A (116) slab of Sc2Sn3Bi [#141] was studied in r2SCAN, where its surface energy equals 0.7 J/m². A (0001) slab of Tl2Sc6Sb3Te6 [#193] was studied in r2SCAN, where its surface energy equals 0.1 J/m². A (14-50) slab of Ti7WRu6 [#148] was studied in r2SCAN, where its surface energy equals 2.8 J/m². A (111) slab of Cs4Pr6OsI13 [#12] was studied in r2SCAN+rVV10, where its surface energy equals 0.2 J/m².